First-principles data

When a free-standing 3.04 nm thick (110) film of NiAl (Pm-3m, no. 221) (15 atomic layers, with 8.6 N atoms/nm² adsorbed in an ordered layer on the top face) is calculated with RPBE on rescaled r2SCAN geometries (remark: not checked against measurements), the nitrogen adsorption energy ΔE$_{ads}$ per adatom (referenced to ½ N$_2$, negative if favorable, without zero-point correction) is 0.65 eV.

We ran RPBE on rescaled r2SCAN geometries on a free-standing 0.72 nm thick (100) film of Cu (Fm-3m, no. 225) (4 atomic layers, with 7.8 N atoms/nm² adsorbed in an ordered layer on the top face) (remark: not checked against measurements) and found that its nitrogen adsorption energy ΔE$_{ads}$ per adatom (referenced to ½ N$_2$, negative if favorable, without zero-point correction) is 0.56 eV.

We ran DFT-r2SCAN on a free-standing 1.05 nm thick (110) film of RuAl (Pm-3m, no. 221) (5 atomic layers, with 7.9 N atoms/nm² adsorbed in an ordered layer on the top face) (remark: not checked against measurements; magnetic here, unlike the bulk, perhaps spuriously) and found that its nitrogen adsorption energy ΔE$_{ads}$ per adatom (referenced to ½ N$_2$, negative if favorable, without zero-point correction) is -0.18 eV.

When a free-standing 0.64 nm thick (0001) film of Ru (P6$_3$/mmc, no. 194) (3 atomic layers, with 7.9 N atoms/nm² adsorbed in an ordered layer on the top face) is calculated with PBEsol on rescaled r2SCAN geometries (remark: not checked against measurements), the nitrogen adsorption energy ΔE$_{ads}$ per adatom (referenced to ½ N$_2$, negative if favorable, without zero-point correction) is -0.62 eV.